cubic antiperovskite Ca3NSb, -0.8% axial strain in the [001] direction
functional: PET-OMAD-S (machine-learned potential)
energy relative to the unstrained cell: 0.565 meV/atom
uniaxial stress, positive in tension: -1.024 GPa

hcp Ag (P63/mmc), +0.5% biaxial strain in the (0001) plane
functional: r²SCAN
remark: doubtful
energy relative to the unstrained cell: 0.378 meV/atom

trigonal GeSSe (No. 156), -1.5% axial strain in the [0001] direction
functional: PET-OMat-S+D3(BJ) (machine-learned potential)
energy relative to the unstrained cell: 0.163 meV/atom
uniaxial stress, positive in tension: -0.317 GPa

trigonal In2GaN3 (No. 164), +3% biaxial strain parallel to (0001)
functional: PBEsol
remark: doubtful
energy relative to the unstrained cell: 24.76 meV/atom

wurtzite zinc(II) sulfide (No. 186), (0001) biaxial strain, ε_∥ = +3%, ε_⊥ = 0
functional: PET-OMat-S (machine-learned potential)
energy relative to the unstrained cell: 17.74 meV/atom
mean in-plane stress, positive in tension: 4.306 GPa

tetragonal SnSi3 (No. 115), +0.75% biaxial strain parallel to (001)
functional: r²SCAN
energy relative to the unstrained cell: 1.176 meV/atom
mean in-plane stress, positive in tension: 1.058 GPa

half-Heusler TiNiSi, +1.2% axial strain in the [001] direction
functional: PET-OMat-S (machine-learned potential)
energy relative to the unstrained cell: 1.400 meV/atom
uniaxial stress, positive in tension: 2.581 GPa

tetragonal platinous sulfide (No. 131), -4.5% biaxial strain parallel to (001)
functional: r²SCAN
energy relative to the unstrained cell: 42.00 meV/atom
mean in-plane stress, positive in tension: -8.141 GPa